First-principles data

Ag3PSe4 in P-43m by r2SCAN -> near-Fermi-level density of states (DOS, window half-width ≈ 0.4 eV) 0.174 states/eV per atom
BaAuZn2Ga in I4mm, Hf substituting for Ba, 1-in-5 replacement by optB88-vdW -> near-Fermi-level density of states (DOS, window half-width ≈ 0.4 eV) 0.462 states/eV per atom
Mg4SbAsN in Cmcm by vdW-DF3-opt2 -> near-Fermi-level density of states (DOS, window half-width ≈ 0.4 eV) 0.432 states/eV per atom
NbCo4Ni in F-43m, W substituting for Nb, 1-in-4 replacement by r2SCAN -> near-Fermi-level density of states (DOS, window half-width ≈ 0.4 eV) 1.034 states/eV per atom, spin polarization near E_F -55.65 %, net magnetic moment of the simulation cell (spin only) 24.66 μ_B, highest spin magnetic moment among all atomic sites 1.786 μ_B